Simulation summary

## the reaction Ru(cyclo[C(C(CH3)2)CHCHC(CH3)CHCH])* → Ru* + cyclo[C(C(CH3)2)CHCHC(CH3)CHCH]* on Ru(0001)
r²SCAN+rVV10//rev-vdW-DF2 results
remark: this method puts whole depositions too far uphill
ΔEr (each adsorbed species calculated separately): -0.48 eV